We ran r2SCAN on O31SeSn16 (011) [No. 42] and found that its surface energy is 1.2 J/m².